Calculated properties

Q: What does EAM (force field) give for Ni2Co3Pd2 (C2/m)?
A: The shear modulus (VRH average) is 54.21 GPa, the polycrystalline Young's modulus (Hill) is 146.6 GPa, the ν (Hill average) is 0.352, the aggregate compressional wave velocity V$_P$ is 4.934 km s⁻¹, the speed of sound (shear waves, polycrystal) is 2.355 km s⁻¹ and the Debye temperature from elastic wave velocities is 341.6 K.